According to RPBE on rescaled r²SCAN geometries, a suspended (0001)-oriented film, 1.3 nm in thickness, of hexagonal tantalum nitride [P$\bar{6}$m2] (9 atomic layers, both faces Ta-terminated, with 6.7 N atoms/nm² adsorbed in an ordered layer on the top face, 300 K, current along [11-20]) (remark: not checked against measurements; a slightly lower magnetic state may exist; for the clean film: functionals differ widely on its moments) has a ratio to the clean film's ballistic conductance (along the same crystal direction) of 0.871.

At the r2SCAN level, a free-standing 1.14 nm thick (001) film of TaP [I41md] (8 atomic layers, unlike faces with the top one Ta-terminated, with 9 Cl atoms/nm² adsorbed in an ordered layer on the top face, 300 K, current along the less conductive in-plane <100> axis) (remark: not checked against measurements; for the clean film: magnetic here, unlike the bulk, perhaps spuriously; for the clean film: functionals differ widely on its moments) shows a ratio to the clean film's ballistic conductance (along the same crystal direction) of 0.841.

According to RPBE on rescaled PBEsol geometries, a suspended (0001)-oriented film, 1.19 nm in thickness, of hexagonal cobalt [P6$_3$/mmc] (6 atomic layers, with 9.6 O atoms/nm² adsorbed in an ordered layer on the top face, 300 K, current along [1-100]) (remark: not checked against measurements; for the clean film: a lower magnetic state may have been missed) has a ratio to the clean film's ballistic conductance (along the same crystal direction) of 0.850.